Calculated properties

formula	space group	system	method	result
Ta13Mo3	No. 38	neutral helium interstitial, 32-atom cell	vdW-DF3-opt1	density of states within about 0.4 eV of the Fermi energy 1.034 states/eV per atom
TiRuPtAl	No. 99	-	r2SCAN+SOC	density of states within about 0.4 eV of the Fermi energy 0.521 states/eV per atom
Y4SeS2	No. 166	sulfur-site phosphorus, 1 in 8	HISS	density of states within about 0.4 eV of the Fermi energy 0.417 states/eV per atom
YSnSe2O	No. 67	yttrium-site lutetium, 1 in 6	r2SCAN+D3(BJ)	density of states within about 0.4 eV of the Fermi energy 0.168 states/eV per atom
SrAg6As2	No. 123	neutral vacant arsenic site, 36-atom cell	MN15-L	density of states within about 0.4 eV of the Fermi energy 0.287 states/eV per atom
Y2CoZn	No. 225	neutral vacant yttrium site, 32-atom cell	r2SCAN+rVV10	density of states within about 0.4 eV of the Fermi energy 0.726 states/eV per atom
V6PtIn	Pm-3	-	DFT-HSE06	density of states within about 0.4 eV of the Fermi energy 0.736 states/eV per atom
Ru6CuRhAl16	C2/m	-	DFT-r2SCAN	density of states within about 0.4 eV of the Fermi energy 0.223 states/eV per atom; enthalpy of mixing ΔH_mix from the Immm end members Ru3CuAl8 and Ru3RhAl8 -4.752 meV per atom
Hf3Ge2	P4/mbm	-	optPBE-vdW	density of states within about 0.4 eV of the Fermi energy 0.671 states/eV per atom
Ti4AuC2As	No. 187	-	r2SCAN+SOC	density of states within about 0.4 eV of the Fermi energy 0.602 states/eV per atom
Sc5Fe	P-1	-	r2SCAN+rVV10	density of states within about 0.4 eV of the Fermi energy 1.032 states/eV per atom
LaYCo4	No. 47	cobalt-site nickel (site 2 of 2), 1 in 16	DFT-r2SCAN	density of states within about 0.4 eV of the Fermi energy 0.645 states/eV per atom; near-E_F spin polarization -21.30 %; net μ_spin per cell 18.32 Bohr magnetons; maximum local spin moment 1.642 Bohr magnetons